V4Pt5Pd (P4/mmm) was studied in DFT (PBEsol), where its formation energy equals -0.53 eV/atom.

intermetallic VIrCoAl (#216) was studied in DFT-LDA (remark: doubtful: it includes the strain energy of another functional's geometry), where its formation energy equals -0.54 eV/atom.

Within vdW-DF-cx, Ca5Ir3S9O3 (#189) (remark: doubtful: it includes the strain energy of another functional's geometry) is found to have a formation energy of -1.34 eV/atom.

Ti3Ir2Ge3 (P-62m) was studied in DFT (PBEsol), where its formation energy equals -0.68 eV/atom.